DFT results

(0001) surface of β-Si3N4 with NH2 and NH coverages of 6.0 and 6.0 nm⁻², In atom (bonded to 3 Cl, and to N of the surface) of intact adsorbed InCl3, 0.67 nm⁻² coverage | r2SCAN+rVV10 | min. In-Cl bond distance 2.35 Å | longest In-Cl bond distance 2.36 Å | length of the In-N bond to the substrate 2.18 Å | height above the topmost non-hydrogen atom of the adsorbate-free surface 2.1 Å
bare Ir(111) surface, In atom (in Cl2In; bonded to 2 Cl, and to 3 Ir of the surface) of reacted InCl3 (split into Cl2In (on Ir) and Cl (on Ir)), 0.98 nm⁻² coverage | r2SCAN+rVV10 (remark: other products may be lower) | min. In-Cl bond distance 2.31 Å | longest In-Cl bond distance 2.65 Å | smallest r(In–Ir) to a substrate atom 2.68 Å | longest adsorbate–surface In–Ir bond 3.05 Å | height above the topmost non-hydrogen atom of the adsorbate-free surface 2.3 Å